Simulation summary

ωB97X-D3(BJ) run on vapor-phase ligand metathesis of Si(CH2CH3)3(CH3) with Zn(C2H5)2 giving Si(CH2CH3)4 and Zn(C2H5)(CH3) finished: activation entropy ΔS‡ at 298 K and 1 bar for the singlet pathway from isolated reactants = -224.6 J/(mol K), ΔZPE‡ (singlet, relative to separated reactants) = 7.0 kJ/mol
rev-vdW-DF2 + harmonic transition-state theory run on O diffusion into the Ru(10-11) surface, O coverage 1.5 atoms/nm², from the most stable surface site to the most stable subsurface site up to 2.15 Å deep (remark: this method missed its lab check) finished: common logarithm of the first-order rate constant (s⁻¹) at 200 °C = -21.2, common logarithm of the first-order rate constant (s⁻¹) at 300 °C = -15.2, common logarithm of the first-order rate constant (s⁻¹) at 400 °C = -11.0
r2SCAN run on amorphous InGaZnO4, Ga atom (bonded to 4 O; 2.93 Å from the defect) at an O vacancy holding one H (charge -1; as H on metal; the missing O was bonded to 1 In, 1 Ga and 1 Zn; nearest metals Zn at 1.7 Å, In at 1.9 Å, Ga at 2.3 Å, Ga at 2.6 Å and Ga at 3.1 Å) (remark: not checked against measurements; a learned potential made the glass; it may ionize in a larger cell; metals trap two of the electrons, and in HSE06 such forms are almost never as stable as charge +1; without the cell's charged background, about 0.2 eV higher per unit of positive charge; with the core hole its sign may differ) finished: Ga 1s binding energy shift in the initial-state approximation, relative to the Ga mean in the pristine film = 0.04 eV, initial-state ΔBE(Ga 1s) vs. the same atom without the defect = 0.07 eV
optB86b-vdW on r2SCAN geometries run on titanium disilicide (space group Cmcm, orthorhombic), Mg diffusion via vacancies, on the Si site, paired with a V_Si, axes a < c < b (remark: not checked against measurements) finished: binding energy of the solute–vacancy pair (positive values mean binding) = 0.05 eV
B3LYP-D4/C-PCM with no outer waters run on WO2F3(OH)³⁻ ion in water solution, distorted octahedral, S = 1/2 finished: shortest bond distance d(W–F) = 2.073 angstrom, W–F bond length (max) = 2.128 angstrom, shortest bond length from W to oxo = 1.800 angstrom, r_max(W=O) = 1.831 angstrom, r(W-OH) = 2.044 angstrom
r2SCAN molecular dynamics run on Si(100)-(2×1) surface with all dimers doubly occupied by Cl (one per dimer atom), recoil ejection of SiCl from the surface, off-normal kick of 25° (from the outward normal, random open azimuth) applied to SiCl as a unit, 9.442 eV, 3 surface Si-Si bonds, Si depth 1.94 Å below the highest atom, 1.18 nm² cell, T = 0 K, single run finished: net restoring force F acting on the recoiling SiCl at 145.93 fs = 0.23 eV/Å, net restoring force F acting on the recoiling SiCl at 179.79 fs = 0.08 eV/Å, net restoring force F acting on the recoiling SiCl at 214.77 fs = 0.00 eV/Å, net restoring force F acting on the recoiling SiCl at 253.08 fs = 0.07 eV/Å, net restoring force F acting on the recoiling SiCl at 292.35 fs = 0.05 eV/Å
r2SCAN with semicore states run on amorphous 4:1:1 indium-gallium-zinc oxide, O atom (bonded to 3 In at 2.11 Å), undefected host, quenched structure no. 5 (remark: such values missed their lab check; a learned potential made the glass) finished: ¹⁷O C_Q = 3.46 MHz
r2SCAN+rVV10 run on SiO2(101) (α-cristobalite, 4.9 single silanols/nm²), reaction Zr-O-H* + GaMe3 → Zr-O-GaMe2* + CH4 (next cycle's ligand exchange; following O-H* + ZrCl4 → O-ZrCl3* + HCl and then O-ZrCl3* + H2O → O-ZrCl2(OH)* + HCl and then O-ZrCl2(OH)* + H2O → O-ZrCl(OH)2* + HCl and then O-ZrCl(OH)2* + H2O → O-Zr(OH)3* + HCl; the grafted Zr is bonded to one O and one OH of the surface), 1.63 nm² surface cell finished: TS bond length of the new H-C bond = 1.45 angstrom, TS bond length of the new Ga-O bond = 2.10 angstrom, TS bond length of the scissile O-H bond = 1.20 angstrom, TS bond length of the scissile Ga-C bond = 2.18 angstrom, transition-state ν_imag (lower bound) = 1189 cm⁻¹
rev-vdW-DF2 run on reaction Al(CH3CH(CH2)CH3)3* → Al(CH3CH(CH2)CH3)2* + CH3CH(CH2)CH3* on Al/Ni-terminated NiAl(110) precovered with 1.8 dmap per nm², 1.64 nm² cell, dmap: 1-dimethylamino-2-propoxide (remark: the layer rearranges into a higher form than its reference, and a lower one may exist; the search may have missed a lower arrangement of the layer) finished: r(Al···C) of the scissile bond in the transition structure = 3.01 angstrom, ν‡ (magnitude of the imaginary frequency, fixed slab) = 44 cm⁻¹, total net Bader charge of the adsorbed species in the TS geometry = -0.24 e, ZPE difference between transition state and initial state = 0.01 eV
r2SCAN ΔSCF run on zinc-blende gallium phosphide (space group F-43m, cubic), Se atom occupying a P lattice site, charge +1, atom: P with 4 Ga at 2.34 to 2.37 Å, 3.9 Å from the defect (remark: such values missed their lab check, which had only other elements; one k-point can split like atoms by about 0.3 eV) finished: P 2p BE shift vs. pristine crystal = 0.34 eV, initial-state P 2p binding-energy shift with respect to the pristine crystal = 0.33 eV, ΔEB(P 2p) due to final-state effects (vs. the pristine host) = 0.01 eV
r2SCAN run on indium gallium oxide (amorphous, 1 In per 5 Ga), 14 non-hydroxyl O atoms (those within 4 Å of the defect) at interstitial H (charge -1; as a hydroxyl; nearest metals Ga at 2.2 Å, Ga at 2.4 Å, In at 2.7 Å, In at 3.0 Å and Ga at 3.2 Å) (remark: not checked against measurements; a learned potential made the glass; metals trap two of the electrons, and in HSE06 such forms are almost never as stable as charge +1; includes a lasting rearrangement of the glass; without the cell's charged background, about 0.2 eV higher per unit of positive charge) finished: initial-state ⟨EB(defect) − EB(no defect)⟩ for the O 1s level of the same atoms = -0.10 eV
r2SCAN+rVV10 run on 4H-SiC(0001) surface with each topmost Si atom terminated by one H atom, etch step (*C)3Si• + CH3Cl(g) → (*C)3SiCl + CH3(g) (the dangling bond taking Cl from CH3Cl), 0.98 nm² supercell (remark: on the hexagonally stacked one of this polytype's two terraces; so low a frequency is only rough) finished: transition-state imaginary frequency ν‡ (lower limit) = 153 cm⁻¹
r2SCAN with semicore states run on amorphous 5:1:6 indium-gallium-zinc oxide, O atom (bonded to 2 In, 1 Ga and 1 Zn at 1.85 to 2.28 Å), undefected host, quenched structure no. 7 (remark: such values missed their lab check; a learned potential made the glass) finished: ¹⁷O C_Q = -1.92 MHz
HSE06 run on vacancy–substitutional complex V_Se–Fe_Mo in a freestanding 2H-MoSe2 sheet (remark: such sites, shapes and spins missed their lab check) finished: minimum Fe–Se distance for defect charge +1 = 2.42 angstrom, Fe Bader charge, charge state +1 = 0.74 e, minimum Fe–Se distance for defect charge 0 = 2.38 angstrom, Fe Bader charge, charge state 0 = 0.74 e, minimum Fe–Se distance for defect charge -1 = 2.38 angstrom, Fe Bader charge, charge state -1 = 0.74 e
r2SCAN+rVV10 + harmonic transition-state theory on rescaled rev-vdW-DF2 geometries and vibrations run on outward diffusion of F at the Si/Ti-terminated Ti5Si3(0001) surface, 2.1 F atoms/nm², from its most stable site 2.15 to 4.3 Å deep to that up to 2.15 Å deep (remark: not checked against measurements; the slab may have a lower magnetic state) finished: common logarithm of the first-order rate constant (s⁻¹) at 200 °C = -9.3, common logarithm of the first-order rate constant (s⁻¹) at 300 °C = -5.5, common logarithm of the first-order rate constant (s⁻¹) at 400 °C = -2.8
transition-state theory on RPBE with rev-vdW-DF2's prefactor run on a single Zr adatom on bare β-Mo2N(001) (remark: the same calculation in r2SCAN+rVV10 missed its lab check on barriers) finished: hopping rate per path in the easiest direction at 25 °C = 21 s⁻¹, hopping rate per path in the easiest direction at 100 °C = 3200 s⁻¹, hopping rate per path in the easiest direction at 250 °C = 1e+06 s⁻¹, hopping rate per path in the easiest direction at 400 °C = 2.4e+07 s⁻¹
RPBE on r2SCAN geometries run on Hf-for-Ru substitution in amorphous Ru50Ti50, arithmetic mean over sites (remark: not checked against measurements; a learned potential made the glass; some hops end in hardly any well; only 2 sites gave a value; sites were chosen for an easy hop of the host's atom) finished: Em (hop into adjacent Ru vacancy) = 0.32 eV
LDA run on an α-In2Se3-type monolayer of Ga2Se2Te (Se-Ga-Se-Ga-Te from the bottom), relaxed from a polar start, fourfold metal below and sixfold above (remark: not checked against measurements; rough, as the gap is nearly or fully closed) finished: valence-band maximum (VBM) vs. vacuum above the slab = -5.064 eV, CBM vs. vacuum (top surface) = -5.067 eV
r2SCAN ΔSCF run on baddeleyite-type hafnium oxide, complex of a Sc atom occupying a Hf lattice site and a W atom occupying a Hf lattice site, charge +1, atom: O with 1 W at 1.86 Å, 1 Hf at 2.18 Å and 1 Sc at 2.30 Å, 1.9 Å from the defect (remark: such values missed their lab check) finished: O 1s XPS chemical shift vs. the equivalent site in the defect-free crystal = 0.82 eV, ΔEB(O 1s) relative to the perfect-crystal O site average = 0.58 eV, initial-state component of the oxygen 1s XPS chemical shift, referenced to the same crystallographic site in the defect-free host = 1.26 eV, final-state contribution to the O 1s core-level shift relative to the same site in the perfect crystal = -0.44 eV
rev-vdW-DF2 run on reaction CH3OH* → CH3O* + H* on Ir(211) precovered with 1.6 hfac per nm², 1.82 nm² cell, hfac: hexafluoroacetylacetonate (remark: this method missed its lab check on clean surfaces' barriers) finished: intrinsic activation energy of the surface step, from the adsorbed reactant = 0.86 eV, ETS − E(separately adsorbed products) = 1.18 eV
PBEsol ΔSCF on r2SCAN+rVV10 geometries run on Cu(111) (clean surface), C atom (bonded to H and 2 C; one of 5 alike) of intact adsorbed PhSH, adsorbate coverage of 1.14 per nm² (remark: not checked against measurements) finished: core-level C 1s binding-energy shift (relative to C bonded to H and 2 C in gaseous PhSH, a mean over 5 such atoms, after adding the adsorbate-free surface's work function) = -0.89 eV
RPBE//rev-vdW-DF2 run on splitting of surface-bound SiH4 into adsorbed SiH3 and one hydrogen adatom on the silicon-terminated (112) face of tetragonal WSi2 precovered with 18.5 tungsten atoms per square nanometer, 1.24 nm² surface supercell (remark: the surface itself rearranges; the layer rearranges into a higher form than its reference, and a lower one may exist; the layer is metastable; only an estimate, as no saddle converged) finished: apparent activation energy relative to the gas-phase reactant = -1.80 eV
ωB97M-V//r2SCAN+rVV10 run on GaN(0001), with NH2 on three in four of the top Ga atoms and NH3 on the rest, etch step *Ga + *NH2 + HF(g) + H2O(g) → *Ga-F + H2O(g) + NH3(g) (HF turning NH2 into NH3, with H2O as the proton's relay), 1.05 nm² cell (remark: not checked against measurements; includes a rearrangement after desorption; the polar slab has an unscreened field) finished: total desorption energy of both gaseous products = -1.13 eV
LDA run on polar Pca2₁ Hf0.5Zr0.5O2 containing Ba on 3.12% of cation sites together with compensating O-site vacancies on 1.56% of O sites, in-plane lattice fixed to the polar phase's (001) plane at -2% biaxial strain, most stable orientation of this phase, one Zr16Hf15BaO63 special quasirandom structure (remark: not checked against measurements) finished: film energy relative to the polar orthorhombic phase (Pca2_1) film = -23.4 meV per formula unit